Simulation summary

bcc indium metal, (110) slab, film thickness 21.5 Å by DFT (PBEsol) → average DOS within approximately ±0.2 eV of the Fermi level 0.453 states/eV per atom
Cd3SeTe2 (#44), (010) slab, film thickness 6.7 Å by HSE06@PBE → ionization potential (IP) 5.89 eV